Computed values

Formula, Space group, Case, Functional, Remark, Result
orthorhombic HgRb2Te2, "Ibam, no. 72", -, r2SCAN+rVV10, -, EFG tensor eigenvalue Vzz for Hg 2.74 ×10²¹ V/m²; η of the EFG at Hg 0.45
trigonal P2S8Ti3, "P-3m1, no. 164", -, DFT-r2SCAN, -, spin-wave stiffness 573 meV Å²; exchange stiffness 1.6 pJ/m
tetragonal Au2Ga2Y, "I4/mmm, no. 139", 197Au Mössbauer parameters, DFT-r2SCAN, -, quadrupole splitting (QS) at the Au site -2.01 mm/s; EFG tensor eigenvalue Vzz for Au -19.0 ×10²¹ V/m²; η of the EFG at Au 0.00
tetragonal InMn2Pt9, "P4/mmm, no. 123", -, r2SCAN + spin-orbit coupling, -, anisotropy constant K 0.15 MJ/m³; magnetocrystalline anisotropy energy 0.086 meV per magnetic atom
monoclinic indium niobate, "C2/m, no. 12", "fluorine at the oxygen position, Wyckoff 4i, at 0.13 0 0.99 in direct coordinates", r2SCAN with HSE06 band edges, further charges may be stable, donor level (+/0) below Ec 0.91 eV
tetragonal FNa5O16Si4Tb4, "I-4, no. 82", absolute temperature 300 K, DFT-r2SCAN, -, heat-capacity-weighted anharmonic linewidth-to-frequency ratio in percent 3.3
monoclinic BaSr2Zn2, "C2/m, no. 12", -, DFT-r2SCAN, -, spin polarization ratio at the Fermi level 18 %
monoclinic FFeNbO3, "P21/m, no. 11", -, r2SCAN+U, -, root mean square displacement (RMSD) of O along the crystallographic a axis at 298 K 0.098 angstrom; rms displacement u_rms of O along [010] at T = 298 K 0.095 angstrom; O c-axis RMS displacement at 298 K 0.081 angstrom; root mean square displacement (RMSD) of F along the crystallographic a axis at 298 K 0.078 angstrom; rms displacement u_rms of F along [010] at T = 298 K 0.102 angstrom; F c-axis RMS displacement at 298 K 0.111 angstrom
CsCoScTe3, Cmcm, -, r2SCAN+rVV10 shifted to the HSE06 gap, -, α at 589 nm (direct transitions only) 15 per μm; limiting efficiency of a 0.5-micrometre-thick solar cell based on the direct absorption spectrum 27.4 %
chalcopyrite copper indium sulfide, -, sulfur self-interstitial, DFT-HSE06, -, donor level (+/0) above Ev 0.03 eV; donor level (+/0) below Ec 1.17 eV
triclinic potassium orthostannate, "P-1, no. 2", "barium at the potassium position, most favourable growth environment for this defect, position 2i, (x, y, z) = (0.26, 0.91, 0.33)", r2SCAN with HSE06 band edges, further charges may be stable, formation energy for EF in the middle of the band gap -0.76 eV
trigonal Ba3O9Pt2Sr, "P-3m1, no. 164", -, DFT-HSE06, -, calculated energy gap 0.53 eV
Ca2Ga2Se2S3, P-3m1, -, HSE06 + spin-orbit coupling, -, number density of carriers of each sign without doping at 900 K 4.2e+14 cm^-3
tetragonal GeIrLaN, "P4/nmm, no. 129", -, DFT-r2SCAN, -, Ir quadrupolar coupling constant CQ (absolute value) 235 MHz; highest nuclear quadrupole resonance frequency of iridium 117 MHz; EFG tensor eigenvalue Vzz for Ge -0.06 ×10²¹ V/m²; Ge quadrupolar coupling constant CQ (absolute value) 0.265 MHz; highest nuclear quadrupole resonance frequency of germanium 0.044 MHz
triclinic CrF3Ga, "P-1, no. 2", -, r2SCAN+U+rVV10 shifted to the HSE06 gap, -, principal refractive index at 589 nm (36° from a) 1.89; 589 nm refractive index for polarization 36° off the c-axis 1.93; RI at 589 nm (vibration direction 49° from b) 5.80
orthorhombic CuFeY2, "Amm2, no. 38", -, r2SCAN + spin-orbit coupling, -, orbital moment per Fe atom (M ∥ c) 0.064 μ_B; orbital magnetic moment of iron with spins along the b axis 0.050 μ_B